Compound; Symmetry; Case; Theory; Remark; Work function Φ [eV]
BaCo6As4; I4/mmm; (101) surface, 7.4 Å film; r²SCAN; doubtful; 4.31
CrMnSe4; -; neutral Mn vacancy in a sheet, 36-atom cell; r²SCAN; -; 5.85
TiRuIrAl; F-43m; (110) surface, 10.7 Å film; r²SCAN+SOC; -; 4.56
Lu2BiO2; -; (101)-oriented film, film thickness ~7 Å, plane indexed on the ordered lattice, Sc replacing the outermost Lu atoms; HSE12+SOC; doubtful; 2.93
(10-10)-oriented In2Sn7 surface; P-31m, #162; slab thickness = 9.8 Å; GGA-PBEsol; -; 3.94
(001)-oriented Nb6Mo5Cu surface; Immm, #71; slab thickness = 6.7 Å; BEEF-vdW; -; 5.00
(100)-oriented TaMoSi surface; Pnma, #62; slab thickness = 13.6 Å; GGA-PBEsol; -; 3.70
Sc3IrGa2Al3; -; (10-10)-oriented film, film thickness ~12 Å, plane indexed on the ordered lattice, Si replacing the outermost Ga atoms; LDA; -; 3.53
CaZnAl; -; (100)-oriented film, film thickness ~9 Å, plane indexed on the ordered lattice, Mg replacing the outermost Al atoms; GGA-PBEsol; -; 3.67
LaRhPdGa2; P4/nmm; (100) surface, 4.3 Å film; r²SCAN; -; 2.71
PdAuAgCu; P4mm; (110) surface, 6.1 Å film; r²SCAN; doubtful; 4.82
Mg2Y3In; P4/mmm; (110) surface, 8.0 Å film; GGA-PBEsol; -; 3.71
RuIn3; -; (100) film, about 7 Å thick, with Cd for the outermost In; HSE; -; 3.70
(010)-oriented Cr5Al surface; Cmmm, #65; slab thickness = 12.1 Å; GGA-PBEsol; doubtful; 4.88
(11-20)-oriented AgAuCuSn surface; P3m1, #156; slab thickness = 6.3 Å; GGA-PBEsol; -; 4.42
YCu2Si2; -; (100)-oriented film, thickness ≈ 8 Å, Au substituted for the outermost Cu; LDA; -; 4.45